Calculated properties

Ba$_{2}$BrH$_{3}$ (#164), conduction electrons / r²SCAN + SOC / Seebeck coefficient at 600 K (doping 1e+18 per cm³) -619 μV/K / Seebeck coefficient at 600 K (doping 1e+19 per cm³) -421 μV/K / Seebeck coefficient at 600 K (doping 1e+20 per cm³) -230 μV/K / Seebeck coefficient at 600 K (doping 1e+21 per cm³) -88 μV/K
Al$_{3}$B$_{4}$DyO$_{12}$ (#155), conduction electrons / HSE06 / Seebeck coefficient at 600 K (doping 1e+18 per cm³) -748 μV/K / Seebeck coefficient at 600 K (doping 1e+19 per cm³) -549 μV/K / Seebeck coefficient at 600 K (doping 1e+20 per cm³) -351 μV/K / Seebeck coefficient at 600 K (doping 1e+21 per cm³) -155 μV/K
GeS$_{4}$Tl$_{4}$ (#9), hole transport / HSE06 + SOC / Seebeck coefficient at 600 K (doping 1e+18 per cm³) 715 μV/K / Seebeck coefficient at 600 K (doping 1e+19 per cm³) 517 μV/K / Seebeck coefficient at 600 K (doping 1e+20 per cm³) 318 μV/K / Seebeck coefficient at 600 K (doping 1e+21 per cm³) 113 μV/K
BaSc2S4 (Pnma), electrons / r²SCAN + SOC / Seebeck coefficient at 600 K (doping 1e+18 per cm³) -539 μV/K / Seebeck coefficient at 600 K (doping 1e+19 per cm³) -343 μV/K / Seebeck coefficient at 600 K (doping 1e+20 per cm³) -159 μV/K / Seebeck coefficient at 600 K (doping 1e+21 per cm³) -47 μV/K